formula  space group  theory  result
HgCu8  I4/mmm  r2SCAN  C33 178.4 GPa; C44 70.66 GPa; Hill-averaged Poisson ratio 0.362; longitudinal acoustic velocity (polycrystalline average) 4.449 km s⁻¹; shear sound speed (polycrystalline) 2.069 km s⁻¹; Debye temperature derived from elastic moduli 299.0 K
CaRh5  P6/mmm, hexagonal  PET-OMat-S (machine-learned potential)  C44 51.76 GPa; Hill-averaged Poisson ratio 0.318; longitudinal acoustic velocity (polycrystalline average) 5.168 km s⁻¹; shear sound speed (polycrystalline) 2.670 km s⁻¹; Debye temperature derived from elastic moduli 344.9 K